Within SCAN+rVV10, CuV2O6 [P-1] (+1% uniaxial strain along [001], other dimensions held) is found to have a magnetic moment of 0.11 μB per atom.
monoclinic MnCoNi₃ [No. 8] was studied in r²SCAN, where its magnetic moment equals 1.53 μB per atom.
cubic TiAgSn [No. 216] (constrained to the ScAgSn lattice) was studied in OFR2, where its magnetic moment equals 0.30 μB per atom.
trigonal Fe₂Ga₂S₅ [No. 164] (uniaxial strain ∥ [11-20]: +2.4%) was studied in HSE (remark: not the ground state), where its magnetic moment equals 0.89 μB per atom.
rhombohedral Co₃Si₂ [No. 166] was studied in HSE, where its magnetic moment equals 0.80 μB per atom.
Within rVV10, trigonal TiReS₃Se [No. 156] is found to have a magnetic moment of 0.09 μB per atom.
Ta3Mn2Fe [P4/mmm] (on the lattice of V3Mn2Fe) was studied in r²SCAN, where its magnetic moment equals 0.12 μB per atom.
Ru4NiPd3Si4 [I-42m] was studied in HSE, where its magnetic moment equals 0.45 μB per atom.